Mo(CH₂CHCHCH₂)₃* dissociation into Mo(CH₂CHCHCH₂)₂* and CH₂CHCHCH₂* on H-precovered Mo(110) (11.4 H/nm²), in-plane cell area 1.75 nm² / rev-vdW-DF2 (remark: the barrier may be far too high, as the path may not begin at the reactant's lowest pose) / Mo-C bond length in the transition state (breaking bond): 3.04 Å / ν_imag of the transition state (magnitude, slab frozen): 251 1/cm / net adsorbate charge at the transition state from Bader analysis: -2.36 e / zero-point vibrational energy correction to the forward reaction barrier: -0.12 eV